HSE06 hybrid DFT predicts that orthorhombic InAlP2Se8 [P222] has an ion-clamped dielectric constant of 4.84, an index of refraction of 2.20, a birefringence magnitude of 0.079, a reflectance in the transparent region below the gap of 0.140 and an αe of 48.1 Å³ per formula unit.
r2SCAN meta-GGA gives Na2SO4 [Cmcm] a constant-volume specific heat (Cv, 298 K) of 0.866 J g⁻¹ K⁻¹.